Computed values

We ran r²SCAN on the (131) surface of Ca7Ni4Sn13 in P4/m (ending in Ni over Ni and Sn) and found that its surface formation energy is 0.7 J m⁻². We ran r²SCAN on rhombohedral magnesium hafnium nitride MgHfN₂ in R-3m and found that its calculated minimum direct energy gap is 2.77 eV and its calculated E_g (with SOC) is 1.55 eV. When the F_Te defect in rhombohedral BiSb₃Te₆ in R-3m (site 18h at 0.16 0.84 0.12, in the growth that favours it most) is calculated with r2SCAN+rVV10 with HSE06 band edges (remark: further charges may be stable), the formation energy with the Fermi level at midgap is 1.48 eV. We ran r²SCAN on the (210) surface of GeV4S8 in F-43m (ending in S (out of VS) over S (out of 3 S), V, 2 S (out of 3 S), V (out of VS) and Ge, from the bulk band edges) and found that its ionization potential is 5.4 eV. We ran r2SCAN+rVV10 on the (010) surface of Cu2SiTe3 in Imm2 (ending in CuTe over SiTe) and found that its WF is 4.5 eV. When Ca on Te's site in CaTe2O5 in P21/c (site 4e at 0.35 0.14 0.49) is calculated with HSE06 (remark: further charges may be stable), the trap level E_t − E_v (2-/0) is 1.99 eV and the trap depth E_c − E_t (2-/0) is 2.72 eV. We ran r2SCAN with HSE06 band edges on the Cl_O defect in monoclinic V₂Te₂O₉ in P2₁/c (site 4e at 0.19 0.64 0.95) and found that its PL FWHM (300 K, hole capture, initial charge 0) is 0.54 eV. We ran r²SCAN on a (11-2) slab of monoclinic hafnium aluminum silicide Hf₄AlSi₄ in C2/m (terminated by a half-occupied layer of Al over Si) and found that its Al surface-atom displacement along the outward normal, referenced to the slab center is -0.11 angstrom. We ran r²SCAN on the (001) surface of CaV4O6 in Cmcm (ending in O over V and, on the other side, ending in CaO over O) and found that its avg. surface energy γ_s is 1.62 J m⁻² and its azimuthally averaged mean surface stress (tensile > 0) is -0.9 N/m. When a (0001) slab of rhombohedral BiSiSe₃ in R-3 (terminated by 3 Se over Si, from the bulk band edges) is calculated with r2SCAN+rVV10, the conduction band minimum below the vacuum level is 4.4 eV. We ran r²SCAN on a (100) slab of theta-CuAl₂ in I4/mcm (terminated by a half-occupied layer of Al over Cu) and found that its WF is 4.5 eV. When the N_Se defect in trigonal cadmium zinc selenide CdZnSe₂ in P3m1 (site 1b at 1/3 2/3 0.85) is calculated with r2SCAN+rVV10 with HSE06 band edges (remark: further charges may be stable), the trap level E_t − E_v (-/0) is 0.20 eV and the trap depth E_c − E_t (-/0) is 1.55 eV. We ran r2SCAN+rVV10 on C14H7NaO8 in P-1 and found that its monolayer thickness t (top to bottom atomic plane) is 7.66 angstrom, its bulk layer spacing d is 6.92 angstrom and its minimum interlayer atom–atom distance is 2.18 angstrom. We ran r2SCAN with HSE06 band edges on the N_O defect in monoclinic NaZnPO₄ in P2₁/c (site 4e at 0.31 0.64 0.09) and found that its trap level E_t − E_v (-/0) is 2.97 eV and its trap depth E_c − E_t (-/0) is 2.90 eV. When the V_F defect in monoclinic silver zinc fluoride Ag₂Zn₃F₈ in C2/m (site 8j at 0.1 0.22 0.19, in the growth that favours it most) is calculated with r2SCAN with HSE06 band edges, the formation energy with the Fermi level at midgap is 1.30 eV. We ran HSE06 on As vacancy in BeZnSi2As4 in I-4 and found that its trap level E_t − E_v (0/+) is 0.57 eV, its trap depth E_c − E_t (0/+) is 1.19 eV, its trap level E_t − E_v (-/0) is 0.74 eV and its trap depth E_c − E_t (-/0) is 1.02 eV. When the F_O defect in monoclinic Sr₂Bi₂O₂Se₃ in C2/m (in the growth that favours it most) is calculated with r2SCAN with HSE06 band edges, the charge-state +1 formation energy (E_F at the VB maximum) is -0.31 eV, the charge-state 0 formation energy (E_F at the VB maximum) is 1.35 eV and the charge-state -1 formation energy (E_F at the VB maximum) is 2.47 eV. When the (110) surface of Cu2FeSnSe4 in I-42m (ending in Se over 2 Cu and, on the other side, ending in FeSnSe2 over Se) is calculated with r²SCAN, the avg. surface energy γ_s is 0.43 J m⁻² and the azimuthally averaged mean surface stress (tensile > 0) is 0.5 N/m. When the N_S defect in triclinic SrSbS₂F in P-1 (site 2i at 0.16 0.38 0.38) is calculated with r2SCAN+rVV10 with HSE06 band edges, the ZPL (h⁺ capture at q = -1) is 1.16 eV, the relaxation energy for hole capture in charge state -1 is 0.46 eV, the mean energy of the phonons coupled to hole capture by a centre of charge -1 is 27 meV, the lower bound on the HR factor for hole capture at charge -1 is 17.2, the crossing-point barrier for nonradiative multiphonon hole capture by the center in charge state -1 is 0.27 eV and the E_em (radiative h⁺ capture, initial charge -1) is 0.70 eV. When the V_Ta[0] defect in CuAl2-type Ta₂Ni (Ta-rich) is calculated with r²SCAN (remark: ends as Ni on Ta's site beside a vacancy of Ni), the defect formation energy without geometry optimisation is 4.07 eV and the ΔM_tot is 0.0 μ_B. When a (110) slab of tetragonal zinc beryllium selenide Zn₃BeSe₄ in I-42m (terminated by Se over 2 Zn, from the bulk band edges) is calculated with r²SCAN, the ionization potential is 6.0 eV. When a (001) slab of monoclinic lutetium ruthenium oxide Lu₅Ru₂O₁₂ in C2/m (terminated by a half-occupied layer of Ru over 2 O) is calculated with r²SCAN, the Ru surface-atom displacement along the outward normal, referenced to the slab center is -0.79 angstrom. When a (001) slab of tetragonal dysprosium nickel antimonide DyNiSb₂ in P4/nmm (terminated by a half-occupied layer of Sb over Dy) is calculated with r²SCAN, the WF is 4.7 eV. We ran r²SCAN on the V_S[0] defect in murchisite (Cr₅S₆) (S-rich) and found that its defect formation energy without geometry optimisation is 2.83 eV and its ΔM_tot is 0.6 μ_B.